Calculations on the (001) surface of PtGa (P2₁3) (7.5 Å thick film) with PBE yield an average distance from each atom to its closest neighbor of 2.565 Å, a vertical distance between the film's topmost and bottommost nuclei of 5.695 Å and a shortest interatomic distance d_min of 2.529 Å.
Calculations on the (10-10) surface of dhcp Al (P63/mmc) (9.9 Å film) with r²SCAN (remark: doubtful: it includes the strain energy of another functional's geometry) yield a surface energy σ of 0.96 J/m2. In experiments on Al (Fm-3m), the mean surface energy is 0.98 J/m² (solid-vapor surface).
Calculations on a neutral Ga vacancy defect (VGa) in MAX-phase Nb₂GaC (32-atom host supercell) with PBE yield a mean outward relaxation of the nearest neighbours around the defect of -0.013 Å and a maximum host-atom displacement of 0.080 Å.
Calculations on V substituting for Ge (next to 2 S and 2 Se) in Ge2SSe3 (C2) (1 in 12) with PBE yield a net μ_spin per cell of 1 Bohr magnetons and a largest on-site spin moment of 1.100 Bohr magnetons.
Calculations on a F atom occupying an O lattice site (FO) (2-fold site) in BaSr₂MgGe₂O₈ (P3̄m1) (1/16 substitution) with PBE (remark: doubtful) yield a net μ_spin per cell of 0.125 Bohr magnetons and a largest on-site spin moment of 0.015 Bohr magnetons.
With r2SCAN+SOC, we obtain for the (112̄0) surface of Pb₂CGe (R3m) (9.9 Å thick film) a vacuum work function of 4.03 eV.
With LDA, we obtain for Mo₃Se₂S₄ (P1) (remark: doubtful: it includes the strain energy of another functional's geometry) a mixing energy relative to MoSe₂ and MoS₂ in the R3m structure of -1.292 meV atom⁻¹.
With r²SCAN, we obtain for the (001) surface of rock-salt ZrN (Fm3̄m) (9.1 Å thick film) a D(E) averaged from about 0.2 eV below to about 0.2 eV above EF of 0.437 states/eV per atom.
Calculations on the (0001) surface of hcp Ag (P6₃/mmc) (4.8 Å thick film) with LDA+SOC (remark: doubtful) yield a D(E) averaged from about 0.2 eV below to about 0.2 eV above EF of 0.308 states/eV per atom.
Calculations on Nb₂W₃ (I4/mmm) with rev-vdW-DF2 yield a D(E) averaged from about 0.4 eV below to about 0.4 eV above EF of 0.554 states/eV per atom.
With r²SCAN, we obtain for neutral Zn on the Sn site (ZnSn) (site 2 of 2) in MgZnSn₂O₆ (R3) (40-atom simulation cell, with respect to the elemental phases) a ΔEf of 4.45 eV.
With LDA, we obtain for P2S3 (P-1) (remark: doubtful) a conduction-band effective mass of 0.93 m₀.
With PBEsol, we obtain for the (010) surface of FePdNi (Imm2) (3.5 Å film) a vacuum work function of 4.69 eV.
Calculations on a neutral Se vacancy in hexagonal NiSe (P63/mmc) (32-atom cell, Ni-rich) with r²SCAN yield a ΔEf of 0.73 eV.
With PBE+D3(BJ), we obtain for a freestanding sheet of Sb₄S₃Se₃ (Pmn2₁) (2-layer slab) a directionally averaged hole effective mass (harmonic mean) of 0.605 m₀.
With r2SCAN+D3(BJ), we obtain for ZnZrO₃ (C2/m) a ΔHf of -2.83 eV/atom.